Simulation summary

We ran DFT-r2SCAN on B2 YRh (Pm3̄m) and found that its mean Bader charge (Y) is 1.61 e and its mean Bader charge (Rh) is -1.61 e.
We ran DFT-r2SCAN on monoclinic intermetallic Mg₁₇PtAl₁₁ (Cm) and found that its mean Bader charge (Mg) is 1.40 e, its mean Bader charge (Pt) is -4.45 e and its mean Bader charge (Al) is -1.76 e.
When tetragonal Ni₂PdSe₂ (nickel palladium selenide) (I4/mmm) is calculated with DFT-r2SCAN, the mean Bader charge (Ni) is 0.40 e, the mean Bader charge (Pd) is -0.07 e and the mean Bader charge (Se) is -0.37 e.
We ran DFT-r2SCAN on tetragonal intermetallic La₂IrAu₃Al₄ (P4̄m2) and found that its mean Bader charge (La) is 1.61 e, its mean Bader charge (Ir) is -2.24 e, its mean Bader charge (Au) is -2.54 e and its mean Bader charge (Al) is 1.66 e.